Computed values

crystal  functional  remark  minimum adsorbate–surface Hf–N distance [angstrom]  minimum Hf-Hf bond length between adsorbate and surface [angstrom]  minimum adsorbate–surface N–Hf distance [angstrom]  internal Hf-Cl bond length of the adsorbate [angstrom]  internal Cl-H bond length of the adsorbate [angstrom]  internal Hf-N bond length of the adsorbate [angstrom]
Hf(HCl)(NH) adsorbate on the Hf/N-terminated HfN(100) facet  rev-vdW-DF2  the program warned about an electronic state; some starts fell apart, so it may be short-lived  2.17  2.98  2.33  2.52  1.46  2.01